Relaxed structures from a DFT study of interstitial B at the 30° Shockley partial in C (Fd-3m)

They can include metastable forms and reference structures, such as a clean host or a free molecule. Learned potentials proposed many of the starting structures, and made any amorphous part.

The defect in the perfect supercell (BC576, charge +3), relaxed in r2SCAN:
577
Lattice="13.0796 -12.3316 0 13.0796 12.3316 0 0 0 10.0687" pbc="T T T"
C 12.357 -10.276 1.257
C 12.353 -8.735 1.257
C 16.711 -8.74 1.257
C 9.449 -8.217 1.257
C 13.806 -8.224 1.257
C 9.446 -6.677 1.257
C 13.802 -6.683 1.257
C 18.163 -6.688 1.257
C 6.539 -6.164 1.257
C 10.899 -6.166 1.257
C 15.256 -6.173 1.257
C 6.539 -4.623 1.257
C 10.897 -4.625 1.257
C 15.248 -4.633 1.257
C 19.619 -4.639 1.257
C 7.992 -4.111 1.257
C 12.349 -4.113 1.257
C 16.703 -4.127 1.257
C 21.079 -4.143 1.257
C 3.634 -2.57 1.257
C 7.991 -2.57 1.257
C 12.347 -2.572 1.257
C 16.66 -2.59 1.258
C 21.137 -2.617 1.258
C 5.087 -2.057 1.257
C 9.444 -2.057 1.257
C 13.798 -2.057 1.257
C 18.109 -2.078 1.257
C 22.556 -2.053 1.257
B 19.614 -1.54 1.258
C 0.73 -0.516 1.257
C 5.086 -0.516 1.257
C 9.444 -0.516 1.257
C 13.798 -0.515 1.257
C 18.101 -0.47 1.257
C 22.537 -0.512 1.257
C 2.182 -0.002 1.257
C 6.539 -0.003 1.257
C 10.897 -0.002 1.257
C 15.249 0.002 1.257
C 23.991 0.002 1.257
C 19.62 0.058 1.257
C 2.18 1.539 1.257
C 6.539 1.538 1.257
C 10.898 1.539 1.257
C 15.253 1.544 1.257
C 23.983 1.544 1.257
C 19.619 1.595 1.257
C 3.633 2.051 1.257
C 7.992 2.051 1.257
C 12.35 2.054 1.257
C 16.705 2.061 1.257
C 21.082 2.067 1.257
C 7.993 3.591 1.257
C 12.352 3.594 1.257
C 16.709 3.602 1.257
C 21.074 3.608 1.257
C 5.085 4.103 1.257
C 9.446 4.104 1.257
C 13.804 4.11 1.257
C 18.163 4.116 1.257
C 9.449 5.645 1.257
C 13.806 5.651 1.257
C 18.165 5.656 1.257
C 6.539 6.151 1.257
C 10.902 6.16 1.257
C 15.259 6.165 1.257
C 10.906 7.701 1.257
C 15.261 7.706 1.257
C 12.357 8.218 1.257
C 16.713 8.221 1.257
C 12.359 9.759 1.257
C 13.81 10.275 1.257
C 13.082 -10.791 2.516
C 14.534 -10.279 2.516
C 10.175 -8.731 2.517
C 14.532 -8.738 2.516
C 11.628 -8.221 2.516
C 15.985 -8.226 2.516
C 7.266 -6.675 2.516
C 11.625 -6.68 2.516
C 15.981 -6.686 2.517
C 8.72 -6.164 2.516
C 13.077 -6.169 2.516
C 17.436 -6.177 2.517
C 8.718 -4.624 2.516
C 13.074 -4.628 2.516
C 17.428 -4.637 2.519
C 5.813 -4.111 2.516
C 10.171 -4.111 2.516
C 14.526 -4.115 2.518
C 18.888 -4.143 2.52
C 5.813 -2.57 2.516
C 10.17 -2.571 2.516
C 14.519 -2.574 2.517
C 23.266 -2.577 2.522
C 2.908 -2.057 2.516
C 7.265 -2.057 2.516
C 11.622 -2.057 2.516
C 15.971 -2.057 2.524
C 2.908 -0.516 2.516
C 7.265 -0.516 2.516
C 11.622 -0.516 2.516
C 15.97 -0.514 2.518
C 24.712 -0.515 2.518
C 0.005 -0.001 2.516
C 4.36 -0.003 2.516
C 8.718 -0.003 2.516
C 13.074 -0.001 2.517
C 17.42 0.011 2.535
C 21.826 0.012 2.521
C 4.359 1.538 2.516
C 8.719 1.538 2.516
C 13.076 1.54 2.516
C 17.432 1.554 2.518
C 21.805 1.554 2.519
C 5.813 2.051 2.516
C 10.171 2.052 2.516
C 14.528 2.056 2.517
C 18.887 2.067 2.524
C 23.26 2.06 2.517
C 5.812 3.591 2.516
C 10.173 3.592 2.516
C 14.53 3.597 2.516
C 18.891 3.608 2.517
C 7.266 4.103 2.516
C 11.626 4.107 2.516
C 15.983 4.112 2.517
C 20.346 4.116 2.518
C 7.267 5.643 2.518
C 11.628 5.648 2.516
C 15.985 5.653 2.516
C 8.722 6.154 2.517
C 13.081 6.163 2.516
C 17.438 6.167 2.516
C 8.729 7.694 2.522
C 13.082 7.704 2.516
C 17.439 7.708 2.516
C 10.181 8.213 2.517
C 14.535 8.22 2.516
C 14.535 9.761 2.516
C 11.636 10.275 2.517
C 18.86 -2.618 2.57
C 20.373 -2.077 2.561
C 20.378 -0.47 2.57
C 12.356 -10.276 3.775
C 12.353 -8.736 3.775
C 16.711 -8.739 3.775
C 9.448 -8.219 3.776
C 13.806 -8.224 3.775
C 9.446 -6.678 3.775
C 13.803 -6.683 3.775
C 18.164 -6.687 3.776
C 6.539 -6.164 3.775
C 10.899 -6.166 3.775
C 15.256 -6.171 3.776
C 6.539 -4.623 3.775
C 10.897 -4.625 3.775
C 15.252 -4.63 3.776
C 19.62 -4.638 3.784
C 7.992 -4.111 3.775
C 12.349 -4.113 3.775
C 16.706 -4.119 3.779
C 21.076 -4.127 3.78
C 3.634 -2.57 3.775
C 7.992 -2.57 3.775
C 12.347 -2.572 3.775
C 16.699 -2.577 3.78
C 21.098 -2.589 3.814
C 5.087 -2.057 3.775
C 9.444 -2.057 3.775
C 13.799 -2.057 3.777
C 18.15 -2.054 3.797
C 22.541 -2.057 3.78
C 0.73 -0.516 3.775
C 5.086 -0.516 3.775
C 9.444 -0.516 3.775
C 13.799 -0.515 3.775
C 18.16 -0.512 3.781
C 22.537 -0.514 3.784
C 2.182 -0.002 3.775
C 6.539 -0.003 3.775
C 10.897 -0.002 3.775
C 15.251 0.001 3.779
C 19.61 0.012 3.797
C 23.988 0.001 3.776
C 2.18 1.539 3.775
C 6.539 1.538 3.775
C 10.898 1.539 3.775
C 15.254 1.543 3.775
C 23.983 1.543 3.776
C 19.62 1.554 3.78
C 3.633 2.051 3.775
C 7.992 2.051 3.775
C 12.35 2.054 3.775
C 16.706 2.06 3.779
C 21.076 2.062 3.779
C 7.993 3.591 3.775
C 12.352 3.594 3.775
C 16.71 3.601 3.775
C 21.073 3.602 3.776
C 5.085 4.104 3.775
C 9.446 4.104 3.775
C 13.805 4.11 3.775
C 18.163 4.115 3.777
C 9.449 5.645 3.776
C 13.807 5.65 3.775
C 18.165 5.655 3.775
C 6.539 6.154 3.776
C 10.902 6.16 3.775
C 15.259 6.165 3.775
C 10.905 7.701 3.776
C 15.261 7.706 3.775
C 12.357 8.218 3.775
C 16.713 8.22 3.775
C 12.359 9.759 3.776
C 13.81 10.275 3.775
C 13.082 -10.791 5.034
C 14.534 -10.278 5.033
C 10.174 -8.733 5.034
C 14.532 -8.738 5.033
C 11.627 -8.221 5.033
C 15.985 -8.226 5.033
C 7.266 -6.677 5.034
C 11.625 -6.68 5.033
C 15.983 -6.685 5.034
C 8.719 -6.165 5.033
C 13.078 -6.168 5.034
C 17.437 -6.173 5.034
C 8.718 -4.624 5.033
C 13.075 -4.627 5.034
C 17.435 -4.632 5.035
C 5.813 -4.111 5.033
C 10.171 -4.112 5.033
C 14.528 -4.114 5.034
C 18.889 -4.12 5.037
C 5.813 -2.57 5.033
C 10.17 -2.571 5.033
C 14.526 -2.573 5.034
C 18.892 -2.578 5.042
C 23.262 -2.575 5.038
C 2.908 -2.057 5.033
C 7.265 -2.057 5.033
C 11.622 -2.057 5.034
C 15.977 -2.057 5.037
C 20.345 -2.057 5.043
C 2.908 -0.516 5.033
C 7.265 -0.516 5.033
C 11.622 -0.516 5.033
C 15.979 -0.515 5.035
C 20.351 -0.513 5.042
C 24.711 -0.515 5.035
C 0.004 -0.001 5.034
C 4.36 -0.002 5.033
C 8.718 -0.003 5.033
C 13.075 -0.001 5.034
C 17.431 0.003 5.039
C 21.804 0.004 5.037
C 4.359 1.538 5.033
C 8.719 1.538 5.033
C 13.076 1.54 5.033
C 17.436 1.545 5.035
C 21.803 1.545 5.035
C 5.813 2.051 5.033
C 10.171 2.052 5.033
C 14.528 2.056 5.034
C 18.889 2.061 5.037
C 23.256 2.057 5.034
C 5.812 3.591 5.034
C 10.173 3.592 5.033
C 14.531 3.597 5.033
C 18.892 3.602 5.034
C 7.266 4.104 5.034
C 11.626 4.107 5.033
C 15.983 4.112 5.034
C 20.346 4.114 5.034
C 7.267 5.644 5.035
C 11.628 5.648 5.034
C 15.985 5.653 5.033
C 8.721 6.157 5.034
C 13.081 6.163 5.033
C 17.438 6.167 5.034
C 8.726 7.697 5.038
C 13.082 7.704 5.034
C 17.439 7.708 5.033
C 10.178 8.215 5.034
C 14.535 8.22 5.033
C 14.535 9.761 5.033
C 11.633 10.275 5.034
C 12.355 -10.277 6.292
C 12.353 -8.736 6.292
C 16.712 -8.739 6.292
C 9.447 -8.219 6.292
C 13.806 -8.223 6.292
C 9.446 -6.679 6.292
C 13.804 -6.682 6.292
C 18.164 -6.686 6.292
C 6.539 -6.164 6.292
C 10.899 -6.166 6.292
C 15.257 -6.17 6.292
C 6.539 -4.624 6.292
C 10.897 -4.625 6.292
C 15.255 -4.629 6.292
C 19.62 -4.633 6.292
C 7.992 -4.111 6.292
C 12.35 -4.113 6.292
C 16.707 -4.116 6.292
C 21.074 -4.119 6.292
C 3.634 -2.57 6.292
C 7.992 -2.57 6.292
C 12.348 -2.571 6.292
C 16.707 -2.574 6.292
C 21.08 -2.577 6.292
C 5.087 -2.057 6.292
C 9.444 -2.057 6.292
C 13.8 -2.057 6.292
C 18.159 -2.057 6.292
C 22.532 -2.057 6.292
C 0.73 -0.516 6.292
C 5.086 -0.516 6.292
C 9.444 -0.516 6.292
C 13.801 -0.516 6.292
C 18.163 -0.514 6.292
C 22.532 -0.515 6.292
C 2.182 -0.002 6.292
C 6.539 -0.003 6.292
C 10.897 -0.002 6.292
C 15.253 0.001 6.292
C 19.616 0.004 6.292
C 23.985 0.001 6.292
C 2.18 1.539 6.292
C 6.539 1.538 6.292
C 10.898 1.539 6.292
C 15.255 1.542 6.292
C 19.62 1.546 6.292
C 23.982 1.542 6.292
C 3.633 2.052 6.292
C 7.992 2.051 6.292
C 12.35 2.054 6.292
C 16.708 2.058 6.292
C 21.074 2.059 6.292
C 7.993 3.591 6.292
C 12.352 3.594 6.292
C 16.711 3.599 6.292
C 21.073 3.6 6.292
C 5.085 4.105 6.292
C 9.446 4.105 6.292
C 13.805 4.109 6.292
C 18.164 4.114 6.292
C 9.449 5.645 6.292
C 13.807 5.65 6.292
C 18.165 5.654 6.292
C 6.539 6.157 6.292
C 10.902 6.16 6.292
C 15.259 6.165 6.292
C 10.905 7.701 6.292
C 15.261 7.706 6.292
C 12.357 8.218 6.292
C 16.713 8.22 6.292
C 12.358 9.759 6.292
C 13.81 10.275 6.292
C 10.174 -8.733 7.55
C 15.983 -6.685 7.55
C 17.437 -6.173 7.549
C 17.435 -4.632 7.548
C 14.528 -4.114 7.549
C 18.889 -4.12 7.547
C 14.525 -2.573 7.549
C 18.892 -2.578 7.541
C 23.262 -2.575 7.546
C 15.977 -2.057 7.547
C 20.345 -2.057 7.54
C 15.979 -0.515 7.549
C 20.351 -0.513 7.541
C 24.711 -0.515 7.549
C 13.075 -0.001 7.55
C 17.431 0.003 7.545
C 21.804 0.004 7.547
C 17.436 1.545 7.549
C 21.803 1.545 7.548
C 14.528 2.056 7.55
C 18.889 2.061 7.547
C 23.256 2.057 7.549
C 18.892 3.602 7.549
C 15.983 4.112 7.55
C 20.346 4.114 7.549
C 7.267 5.644 7.549
C 8.721 6.157 7.55
C 8.726 7.697 7.546
C 10.178 8.215 7.549
C 11.633 10.275 7.55
C 13.082 -10.791 7.55
C 14.534 -10.278 7.55
C 14.532 -8.738 7.55
C 11.627 -8.221 7.55
C 15.985 -8.226 7.55
C 7.266 -6.677 7.55
C 11.625 -6.68 7.55
C 8.719 -6.165 7.55
C 13.078 -6.168 7.55
C 8.718 -4.624 7.55
C 13.075 -4.627 7.55
C 5.813 -4.111 7.55
C 10.171 -4.112 7.55
C 5.813 -2.57 7.55
C 10.17 -2.571 7.55
C 2.908 -2.057 7.55
C 7.265 -2.057 7.55
C 11.622 -2.057 7.55
C 2.908 -0.516 7.55
C 7.265 -0.516 7.55
C 11.622 -0.516 7.55
C 0.004 -0.001 7.55
C 4.36 -0.002 7.55
C 8.718 -0.003 7.55
C 4.359 1.538 7.55
C 8.719 1.538 7.55
C 13.076 1.54 7.55
C 5.813 2.051 7.55
C 10.171 2.052 7.55
C 5.812 3.591 7.55
C 10.173 3.592 7.55
C 14.531 3.597 7.55
C 7.266 4.104 7.55
C 11.626 4.107 7.55
C 11.628 5.648 7.55
C 15.985 5.653 7.55
C 13.081 6.163 7.55
C 17.438 6.167 7.55
C 13.082 7.704 7.55
C 17.439 7.708 7.55
C 14.535 8.22 7.55
C 14.535 9.761 7.55
C 12.356 -10.276 8.809
C 12.353 -8.736 8.809
C 16.711 -8.739 8.809
C 9.448 -8.219 8.808
C 13.806 -8.224 8.809
C 9.446 -6.678 8.809
C 13.803 -6.683 8.809
C 18.164 -6.687 8.807
C 6.539 -6.164 8.808
C 10.899 -6.166 8.809
C 15.256 -6.171 8.808
C 6.539 -4.623 8.809
C 10.897 -4.625 8.809
C 15.252 -4.63 8.807
C 19.62 -4.638 8.8
C 7.992 -4.111 8.809
C 12.349 -4.113 8.808
C 16.706 -4.119 8.805
C 21.076 -4.127 8.804
C 3.634 -2.57 8.809
C 7.992 -2.57 8.809
C 12.347 -2.572 8.809
C 16.699 -2.577 8.803
C 21.098 -2.589 8.77
C 5.087 -2.057 8.809
C 9.444 -2.057 8.809
C 13.799 -2.057 8.807
C 18.15 -2.054 8.786
C 22.541 -2.057 8.804
C 0.73 -0.516 8.809
C 5.086 -0.516 8.809
C 9.444 -0.516 8.809
C 13.799 -0.515 8.808
C 18.16 -0.512 8.802
C 22.537 -0.514 8.8
C 2.182 -0.002 8.809
C 6.539 -0.003 8.809
C 10.897 -0.002 8.809
C 15.251 0.001 8.805
C 19.61 0.012 8.786
C 23.988 0.001 8.807
C 2.18 1.539 8.809
C 6.539 1.538 8.809
C 10.898 1.539 8.809
C 15.254 1.543 8.808
C 23.983 1.543 8.807
C 19.62 1.554 8.803
C 3.633 2.051 8.809
C 7.992 2.051 8.809
C 12.35 2.054 8.809
C 16.706 2.06 8.805
C 21.076 2.062 8.805
C 7.993 3.591 8.809
C 12.352 3.594 8.809
C 16.71 3.601 8.808
C 21.073 3.602 8.807
C 5.085 4.104 8.809
C 9.446 4.104 8.809
C 13.805 4.11 8.809
C 18.163 4.115 8.807
C 9.449 5.645 8.807
C 13.807 5.65 8.809
C 18.165 5.655 8.809
C 6.539 6.154 8.807
C 10.902 6.16 8.809
C 15.259 6.165 8.809
C 10.905 7.701 8.807
C 15.261 7.706 8.809
C 12.357 8.218 8.809
C 16.713 8.22 8.809
C 12.359 9.759 8.807
C 13.81 10.275 8.809
C 18.86 -2.617 10.014
C 20.373 -2.077 10.023
C 20.378 -0.47 10.014
C 17.42 0.011 10.049
C 13.082 -10.791 10.067
C 14.534 -10.279 10.067
C 10.175 -8.731 10.067
C 14.532 -8.738 10.067
C 11.628 -8.221 10.067
C 15.985 -8.226 10.067
C 7.266 -6.675 10.067
C 11.625 -6.68 10.067
C 15.981 -6.686 10.067
C 8.72 -6.164 10.067
C 13.077 -6.169 10.067
C 17.436 -6.177 10.067
C 8.718 -4.624 10.067
C 13.074 -4.628 10.067
C 17.428 -4.637 10.064
C 5.813 -4.111 10.067
C 10.171 -4.111 10.067
C 14.526 -4.115 10.066
C 18.889 -4.143 10.063
C 5.813 -2.57 10.067
C 10.17 -2.571 10.067
C 14.519 -2.574 10.066
C 23.266 -2.577 10.062
C 2.908 -2.057 10.067
C 7.265 -2.057 10.067
C 11.622 -2.057 10.067
C 15.971 -2.057 10.06
C 2.908 -0.516 10.067
C 7.265 -0.516 10.067
C 11.622 -0.516 10.067
C 15.97 -0.514 10.065
C 24.712 -0.515 10.066
C 0.005 -0.001 10.067
C 4.36 -0.003 10.067
C 8.718 -0.003 10.067
C 13.074 -0.001 10.067
C 21.826 0.012 10.063
C 4.359 1.538 10.067
C 8.719 1.538 10.067
C 13.076 1.54 10.067
C 17.432 1.554 10.065
C 21.805 1.554 10.064
C 5.813 2.051 10.067
C 10.171 2.052 10.067
C 14.528 2.056 10.067
C 18.887 2.067 10.06
C 23.26 2.06 10.067
C 5.812 3.591 10.067
C 10.173 3.592 10.067
C 14.53 3.597 10.067
C 18.891 3.608 10.066
C 7.266 4.103 10.067
C 11.626 4.107 10.067
C 15.983 4.112 10.067
C 20.346 4.116 10.066
C 7.267 5.643 10.066
C 11.628 5.648 10.067
C 15.985 5.653 10.067
C 8.722 6.154 10.066
C 13.081 6.163 10.067
C 17.438 6.167 10.067
C 8.729 7.694 10.062
C 13.082 7.704 10.067
C 17.439 7.708 10.067
C 10.181 8.213 10.066
C 14.535 8.22 10.067
C 14.535 9.761 10.067
C 11.636 10.275 10.066
